Simulation summary

At the r²SCAN molecular dynamics level, one impact of a neutral 25 eV Ar atom on restructured a-Si3N4 with NH2 and NH (incident along the normal, aimed at a point 0.1 Å from the middle of the widest gap between the top atoms, on a line that passes 1.87 Å from H 2.1 Å below the top and 0.54 Å from N 3.1 Å below the top, slab at 0 K, at the moment of the greatest force on the projectile) (remark: the total energy wasn't well conserved; one trajectory, not a mean; a learned potential made the glass) shows a kinetic energy (KE) of the impinging particle of 11.82 eV. According to r²SCAN molecular dynamics, one impact of a neutral 5 eV F atom on pristine W(110) (normal incidence, aimed 0.1 Å from the topmost W atom, impact parameters 0.10 Å to top-layer W and 1.48 Å to W lying 2.1 Å below the top, slab temperature 0 K, depth measured from the topmost host atom (negative above it)) (remark: the total energy wasn't well conserved; one trajectory, not a mean) has a projectile kinetic energy at 1.1 fs of 6.87 eV, a projectile kinetic energy at 8.3 fs of 8.34 eV, a projectile kinetic energy at 14.9 fs of 9.29 eV, a projectile kinetic energy at 21.4 fs of 0.12 eV, a projectile kinetic energy at 26.1 fs of 6.07 eV and a projectile kinetic energy at 33.5 fs of 6.90 eV. According to r²SCAN molecular dynamics, one impact of a neutral 75 eV Ar atom on HfO2(-111) (monoclinic, clean surface) (incident along the normal, aimed at a point 0.1 Å from the highest Hf atom, on a line that passes 1.69 Å from O at the top and 0.10 Å from Hf 0.9 Å below the top, slab at 0 K, depths below the host's highest atom, negative above it) (remark: the pseudopotentials make the closest collision's repulsion too high; one trajectory, not a mean) has a projectile kinetic energy at 20.8 fs of 3.69 eV, a projectile kinetic energy at 27.3 fs of 31.05 eV, a projectile kinetic energy at 32.6 fs of 32.02 eV, a projectile kinetic energy at 37.8 fs of 32.19 eV and a projectile kinetic energy at 43 fs of 32.20 eV. At the r²SCAN molecular dynamics level, one impact of a neutral 48 eV Ar atom on graphite(0001) (incident along the normal, on a line that passes 0.08 Å from C at the top and 1.36 Å from C at the top, slab at 0 K, depths below the host's highest atom, negative above it) (remark: one trajectory, not a mean) shows a projectile kinetic energy at 38.5 fs of 1.03 eV, a projectile kinetic energy at 80.7 fs of 2.07 eV, a projectile kinetic energy at 93.7 fs of 6.36 eV, a projectile kinetic energy at 105.2 fs of 8.25 eV, a projectile kinetic energy at 125.3 fs of 8.78 eV and a projectile kinetic energy at 135.3 fs of 8.78 eV. According to r²SCAN molecular dynamics, one impact of a neutral 50 eV Ar atom on amorphous SiO2 with 1.4 free OH groups per nm² (incident at 30° from the normal, on a line that passes 1.84 Å from O 1.0 Å below the top and 1.53 Å from O 2.8 Å below the top, slab at 0 K, depths below the host's highest atom, negative above it) (remark: one trajectory, not a mean; a learned potential made the glass) has a projectile kinetic energy at 26.4 fs of 46.40 eV, a projectile kinetic energy at 30.8 fs of 45.49 eV, a projectile kinetic energy at 48.3 fs of 43.46 eV, a projectile kinetic energy at 69.2 fs of 25.62 eV, a projectile kinetic energy at 80.6 fs of 13.27 eV and a projectile kinetic energy at 93.1 fs of 8.48 eV.